When an O atom (bonded to 1 In, 1 Ga and 1 Zn; 2.95 Å from the defect) at interstitial H (charge -1; as H on metal; nearest metals In at 1.7 Å, Zn at 3.0 Å, Ga at 3.2 Å, Zn at 3.4 Å and Zn at 3.5 Å) in non-crystalline InGaZnO₄ formed by cooling at 270 kelvin per picosecond is calculated with DFT-r2SCAN (remark: such values missed their lab check; a learned potential made the glass; usually not the lowest form at this charge), the ¹⁷O QCC (C_Q) is 3.41 MHz and the η_Q is 0.83.